{"formula": "Ta3Mo4", "sg": "R-3m", "xc": "DFT-r2SCAN", "elastic constant (C11) [GPa]": 382, "elastic constant (C12) [GPa]": 172, "elastic constant (C13) [GPa]": 190, "elastic constant (C33) [GPa]": 346, "elastic constant (C44) [GPa]": 128, "elastic constant (C14) [GPa]": -23.9}